Simulation summary

SnGaKSe4 (I222, #23) by HSE06+D3 => calculated VBM–CBM gap 2.58 eV [lab value: SnGaKSe4 (γ, cubic, Pa-3): band gap = 2.1 eV]
skutterudite CoAs3 (Im-3) by BEEF-vdW => K_0 102 GPa [lab value: bulk modulus = 101 GPa (skutterudite)]